crystal & case & theory & remark & result \\
\hline
Pca2_1 HfO$_2$ (011) slab in vacuum (8 cation layers) & polar axis along c, 1 H$_2$O adsorbed on each surface and 1 H⁺ transferred from the positive to the negative surface per 37 Å² cell & r²SCAN+rVV10 & not checked against measurements & spacing between cation layers 1 and 2 (counted from the polarization's positive face) 1.382 Å; spacing between cation layers 2 and 3 (counted from the polarization's positive face) 1.969 Å; spacing between cation layers 3 and 4 (counted from the polarization's positive face) 1.722 Å; spacing between cation layers 4 and 5 (counted from the polarization's positive face) 1.816 Å; spacing between cation layers 5 and 6 (counted from the polarization's positive face) 1.744 Å; spacing between cation layers 6 and 7 (counted from the polarization's positive face) 1.843 Å \\
a free-standing (110) film of 8 cation layers cut from monoclinic (P21/c) ZrO2 & in-plane lattice relaxed, with areas as cut, bare & r²SCAN+rVV10 & not checked against measurements & spacing between cation layers 1 and 2 (counted from the surface, mean of both faces) 1.248 Å; spacing between cation layers 2 and 3 (counted from the surface, mean of both faces) 2.282 Å; spacing between cation layers 3 and 4 (counted from the surface, mean of both faces) 1.437 Å; spacing between cation layers 4 and 5 (counted from the surface, mean of both faces) 2.186 Å \\